vacant N site near the interface of Si3N4 on both polar faces of GaN, 0.8 Å into the GaN from interface 2, the N face, (000-1), of GaN against Si3N4, at a site bonded to 3 Ga + 1 Si / HSE06 (remark: one site in one model; a metastable level; not converged with the cell's size; this method missed its lab check) / E_t − E_v (0/-1), GaN 1.96 eV / E_c − E(0/-1), GaN 1.25 eV / ε(0/-1) − E_VBM, a-Si3N4 1.68 eV / E_CBM(a-Si3N4) − ε(0/-1) 2.76 eV